First-principles data

Task: estimate the PBEsol result for Si lattice sites left vacant at random in orthorhombic nickel monosilicide in Pnma (concentration 6% on the silicon sublattice, 3.1 per 100 sites overall) (remark: a cell changed shape, which a film might not allow).
Answer: typical nearest-neighbour Si–Si separation 2.59 Å, typical interatomic distance from silicon to the closest nickel atom 2.26 Å and typical nearest-neighbour Ni–Ni separation 2.64 Å